DFT results

PBE0-D3(BJ)//ωB97X-D3(BJ) gives the gas-phase dissociative electron attachment e⁻ + Hacac → acac + H⁻ (parent molecule: acetylacetone (enol), acac: the neutral radical of the acetylacetonato ligand) (remark: not checked against measurements) a thermochemical threshold at 0 K of 3.41 eV. r2SCAN+rVV10 gives isopropanol adsorbed on bare Cu(111) (0.88 nm² cell) a supercell dipole moment change due to adsorption, positive when the positive end points to the vacuum of 0.48 e Å, a work function change ΔΦ on adsorption of -0.97 eV, a ZPVE contribution to the adsorption energy of 0.01 eV and an adsorption entropy from harmonic vibrational frequencies at 250 °C and 1 bar of -152 J/(mol K).